Compound; Case; Method; Remark; Transition-state energy relative to that on the clean surface, both referenced to the gas phase [eV]
CH3CH2OH* → CH3CH2O* + H* on Ru(0001) with 3.1 nm⁻² of preadsorbed N,N'-dimethylacetamidinate; 1.59 nm² cell, Me-amd: N,N'-dimethylacetamidinate; RPBE//rev-vdW-DF2; "it binds differently on the clean surface; the clean surface's cell may differ in width"; 1.10
the reaction Pt(CH3)3(Cp)* → Pt(CH2)(CH3)2(Cp)* + H* on Si-terminated PtSi(011) (axes b < a < c) precovered with 3.8 CH3 per nm²; 1.58 nm² cell; rev-vdW-DF2; "this method missed its lab check on clean surfaces' barriers; it binds differently on the clean surface"; 0.22
reaction Mo((CH3)3CN)2Cl2* → Mo(CH3C(CH2)(CH3)N)((CH3)3CN)Cl2* + H* on Mo(110) precovered with 9.1 CO per nm²; supercell area of 1.75 nm²; RPBE//rev-vdW-DF2; "the surface itself rearranges; the layer rearranges into a higher form than its reference, and a lower one may exist"; 5.28
the reaction CH3OH* → CH3* + OH* on Rh(211) precovered with 1.7 (Cp) per nm²; 1.78 nm² cell; rev-vdW-DF2; "this method missed its lab check on clean surfaces' barriers; the layer rearranges into a higher form than its reference, and a lower one may exist; the search may have missed a lower arrangement of the layer; the clean surface's cell may differ in width"; 0.36
reaction Ru(Me-amd)2(CO)2* → Ru(CH3NC(CH3)NCH2)(Me-amd)(CO)2* + H* on Al-terminated RuAl(100) precovered with 4.3 C2H5 per nm²; 1.61 nm² cell, Me-amd: N,N'-dimethylacetamidinate; rev-vdW-DF2; "this method missed its lab check on clean surfaces' barriers; it binds differently on the clean surface"; 1.17
the reaction Ir(CH2CHCHCH2)(Cp)* → Ir(CH2CHCHCH2)* + (Cp)* on Ir(111) precovered with 1.9 (Cp) per nm²; 1.61 nm² cell; r2SCAN+rVV10//rev-vdW-DF2; "the same calculation in rev-vdW-DF2 missed its lab check on clean surfaces' barriers; the layer has a lower arrangement that the search missed; DFT didn't follow the whole path; it binds differently on the clean surface; the clean surface's value is doubtful"; 0.69
transfer of one hydrogen atom from SiH4* to the surface, leaving SiH3*, on Cl-modified NiSi(111) (Ni/Si-terminated, 6.9 preadsorbed Cl/nm²); supercell area of 1.16 nm²; RPBE//rev-vdW-DF2; "it binds differently on the clean surface; the clean surface's value is doubtful"; 0.57
elementary step Si3H8* → SiH3SiH2SiH2* + H* on the Si termination of tetragonal MoSi2(112) at 5.6 nm⁻² I precoverage; supercell area of 1.24 nm²; RPBE//rev-vdW-DF2; "the barrier may be far too high, as the path may not begin at the reactant's lowest pose; the surface itself rearranges; the layer rearranges into a higher form than its reference, and a lower one may exist; the search may have missed a lower arrangement of the layer; it binds differently on the clean surface"; 1.74